formula, space group, system, functional, result
FePtNi, P3m1, +2% biaxial strain in the (0001) plane, optB86b-vdW, net spin moment 1.25 Bohr magnetons per atom
V2WC3, P-62c, -, PET-OMAD-S (machine-learned potential), lowest Γ-point phonon frequency excluding acoustic modes (imaginary reported as negative) 187.4 cm^-1
ordered Sn1.5Ge1.5N4, "R3, no. 146", -, SevenNet-0 (machine-learned potential), ΔEf 0.15 eV/atom
Sc2YAlO6, "P-6m2, no. 187", -, SevenNet-l3i5+D3(BJ) (machine-learned potential), bulk modulus B0 165 GPa